First-principles data

Crystal  Symmetry  Method  Result
ZrSe3  Cmcm  r2SCAN+D3(BJ)  mass per unit volume 5.597 g/cm³; ⟨dNN⟩ 2.541 angstrom; a-axis length 5.424 angstrom; unit-cell parameter b 19.09 angstrom; c 3.760 angstrom; mean Zr-site bond distance (CN = 8) 2.777 angstrom
Sn4Ga3AlO14  P1, #1  PBEsol  mass per unit volume 5.243 g/cm³; ⟨dNN⟩ 1.888 angstrom; a-axis length 5.399 angstrom; unit-cell parameter b 5.449 angstrom; c 10.56 angstrom; mean Sn-site bond distance (CN = 4) 1.999 angstrom